Calculated properties

Calculations on cubic BN (F-43m) with a 1.56% Ge fraction on the B sublattice (1.3×10²¹ cm⁻³) (periodic array of neutral dopants, at the undoped r2SCAN lattice, site symmetry -43m) with r2SCAN (remark: not checked against measurements) yield an average distance from Ge to its nearest neighbors of 1.757 Å, a Ge offset from the regular lattice position of 0.00 Å and a mean undoped-host bond length at the substitution site of 1.563 Å. With rev-vdW-DF2, we obtain for an adsorbed Ni monomer on the clean (0001) surface of beta-Si3N4 (remark: the same calculation in r2SCAN+rVV10 missed its lab check on barriers; functionals disagree on its spin; the surface is metastable, as it has a lower form) a minimum activation energy for surface diffusion by hopping of 1.551 eV. Calculations on Ga-site Mo in monoclinic Ga2O3 (charge 0, spin 3/2, on the Ga site with 6 O at a mean 2.00 Å, about Cs symmetry, nucleus: Ga with 6 O at 1.93 to 2.08 Å, 3.09 Å from the atom with the most spin, mean of 2 alike) with HSE06 (remark: the isotropic part lacks core polarization) yield a gallium-69 hyperfine parameter along the principal axis of weakest coupling of 47.3 MHz, a gallium-69 hyperfine parameter along the principal axis of second-strongest coupling of 47.5 MHz and a largest-magnitude principal value of the ⁶⁹Ga hyperfine tensor of 50.0 MHz. Calculations on the step HCOOH* → HCO* + OH* on the (321) surface of molybdenum precovered with 1.2 PhEt per nm² (1.67 nm² cell, PhEt: ethylbenzene) with optB88-vdW//rev-vdW-DF2 (remark: not checked against measurements) yield a ΔrE for separately adsorbed species of -1.76 eV. With r2SCAN, we obtain for an O atom (of a hydroxyl; neighbours In at 2.23 Å (which has 6 O), In at 2.38 Å (5 O), In at 2.59 Å (5 O); H at 0.986 Å; 0.99 Å from the defect) at interstitial H (charge -1; as a hydroxyl; nearest metals In at 2.5 Å, In at 2.6 Å, In at 2.8 Å, In at 2.9 Å and In at 3.0 Å) in amorphous-phase In2O3 (remark: not checked against measurements; a learned potential made the glass; it may ionize in a larger cell; metals trap two of the electrons, and in HSE06 such forms are almost never as stable as charge +1; includes a lasting rearrangement of the glass; without the cell's charged background, about 0.2 eV higher per unit of positive charge; with the core hole its sign may differ) an initial-state O 1s core-level binding energy shift relative to the O average in the defect-free film of 0.32 eV and an initial-state O 1s core-level shift (CLS) from the same atom's binding energy in the pristine structure of 0.78 eV. With transition-state theory with Eckart tunneling on r2SCAN-D4//ωB97X-D3(BJ), we obtain for the gas-phase conversion of CuI to Cu(SiHCl2) via silylation by SiH2Cl2 with release of HI (remark: not checked against measurements) a log10 k at 100 °C (high-pressure limit, k in cm³ molecule⁻¹ s⁻¹) of -21.5, a log10 k at 200 °C (high-pressure limit, k in cm³ molecule⁻¹ s⁻¹) of -18.9, a log10 k at 300 °C (high-pressure limit, k in cm³ molecule⁻¹ s⁻¹) of -17.2 and a log10 k at 400 °C (high-pressure limit, k in cm³ molecule⁻¹ s⁻¹) of -16.0. Calculations on an O vacancy near the interface of orthorhombic Hf0.5Zr0.5O2(100) on amorphous SiO2 (1.8 Å into the orthorhombic Hf0.5Zr0.5O2 from interface 1) with HSE06 (remark: one site in one model; shallow levels aren't counted; the defect moves or rebonds away from this site) yield a lowest-formation-energy charge state at the VBM of orthorhombic Hf0.5Zr0.5O2 of 2 e and a thermodynamically stable charge state at EF = E_CBM of orthorhombic Hf0.5Zr0.5O2 of -2 e. With r2SCAN, we obtain for an O atom (bonded to 2 In and 1 Ga; 3.28 Å from the defect) at an O vacancy (charge 0; the missing O was bonded to 2 In, 1 Ga and 1 Zn; nearest metals Zn at 1.7 Å, Ga at 1.7 Å, In at 2.4 Å, In at 2.4 Å and Ga at 3.3 Å) in amorphous 4:1:1 indium-gallium-zinc oxide (remark: not checked against measurements; a learned potential made the glass; with the core hole its sign may differ) an initial-state O 1s core-level binding energy shift relative to the O average in the defect-free film of 0.00 eV and an initial-state O 1s core-level shift (CLS) from the same atom's binding energy in the pristine structure of 0.08 eV. Calculations on Ga on Si's site next to O on C's site in 4H-SiC (space group P63mc) (4H polytype, charge 0, spin 1/2, on the hexagonal site of Si and the quasi-cubic site of C, about C1 symmetry, nucleus: Si with 4 C at 1.88 to 1.89 Å, 2.9 Å from the atom with the most spin) with PBEsol on HSE06 geometries yield a net spin within the atom's Voronoi cell of 0.027 electrons. With r2SCAN (VASP), we obtain for Cu interstitial at the (111) coherent twin boundary in BAs (space group F-43m, #216) (a rotation twin, charge +1) (remark: not checked against measurements; uncertain by about 0.005 eV from the potential step across the fault) a minimum segregation energy over sites in the planar fault, for the side of the polar fault on which the defect has the lower energy, negative if bound to the fault of 0.004 eV and a dopant segregation energy at the most favorable site near the fault, taken from the side of the polar fault with the lower dopant energy, negative values meaning segregation is favored of -0.008 eV. With r2SCAN ΔSCF, we obtain for an O atom (neighbours In at 2.07 Å (which has 5 O), In at 2.12 Å (5 O), In at 2.18 Å (6 O), In at 2.22 Å (6 O)) in amorphous 10:1:1 indium-gallium-zinc oxide (defect-free, quenched sample 6) (remark: not checked against measurements; a learned potential made the glass) an O 1s core-level binding energy shift relative to the O average in the defect-free film of 0.13 eV. Calculations on Mg-doped wurtzite ZnS with Mg on 25% of cation sites (stress-free, one quasi-random Zn36Mg12S48 cell) with LDA (remark: not checked against measurements) yield a lattice parameter a of 3.797 Å and a c-axis length of 6.207 Å. With PBEsol ΔSCF on r2SCAN+rVV10 geometries, we obtain for a surface F atom (bonded to Hf; 0.5 Å below the adsorbate-free surface's top heavy atom) beside intact adsorbed PH3 on fluorinated (-111) facet of m-HfO2 (θ_F = 18.3 nm⁻²) (coverage 0.76 per nm²) (remark: its lab check passed, but had no case like this; the surface is metastable, as it has a lower form; a bond of the surface opens) a F 1s core-level binding energy (CLBE, from the surface's pre-adsorption vacuum level, aligned to one measured peak) of 691.09 eV. Calculations on the reaction Ge-H* + SiCl4 → Ge-Cl* + SiHCl3 (ligand's swap with surface hydrogen) on Ge(100)-(2×1) with H-Ge-Ge-H surface dimers (1.28 nm² cell) with r2SCAN+rVV10 yield a R(Ge-Cl) in the transition-state geometry, new bond of 2.55 Å, a R(Si-H) in the transition-state geometry, new bond of 1.56 Å, a TS bond length of the Ge–H bond that is cleaved of 1.98 Å, a TS bond length of the Si–Cl bond that is cleaved of 2.21 Å and a lower limit of the transition-state imaginary frequency of 122 1/cm. With RPBE//rev-vdW-DF2, we obtain for RhCl3 on NH-precovered Rh(111) (7.9 NH/nm²) (1.01 nm² cell) (remark: the same calculation in rev-vdW-DF2 missed its lab check on clean surfaces; an adsorbed state may be short-lived; it may split as it lands) a ΔE_ads relative to the clean surface (positive = weaker adsorption) of 1.12 eV. Calculations on the gas-phase dissociative electron attachment e⁻ + SbCl2(OiPr) → SbCl2⁻ + OiPr with B2GP-PLYP-D3(BJ)//ωB97X-D3(BJ) (remark: not checked against measurements; a ground state's spin is unsure) yield a thermochemical threshold at 0 K of 1.45 eV.